{"compound": "ZnCdS2", "space_group": "P-4m2", "method": "r2SCAN", "a-axis length [Å]": 3.957, "unit-cell edge length c [Å]": 5.710}
{"compound": "InSbTe3", "system": "2D sheet", "method": "HSE06", "remark": "doubtful: the step to a band edge, which was taken from another method's bands, may not hold here", "calculated E_g [eV]": 0.00}
{"compound": "Ge3N4", "system": "(0001)-cut slab, with a thickness of about 8 Å", "method": "PBE+D3", "ionisation energy [eV]": 5.77}
{"compound": "W2Nb2CN3", "space_group": "Pm", "system": "neutral nitrogen vacancy defect (site 1 of 3), 24-site supercell", "method": "r2SCAN", "near-Fermi-level density of states (DOS, window half-width ≈ 0.4 eV) [states/eV per atom]": 0.287}